Calculated properties

AuIn4 (Ccce), +3% shear strain between [001] and [010] by PW91 → density of states within about 0.2 eV of the Fermi energy 0.389 states/eV per atom
InB7N8 (Cmm2, orthorhombic), at a pressure of 8 GPa by HSE06 hybrid DFT → calculated band-gap energy 3.70 eV